{"compound": "trigonal GeBi4STe6", "space_group": "P-3m1", "method": "rVV10", "calculated band gap [eV]": 0.4}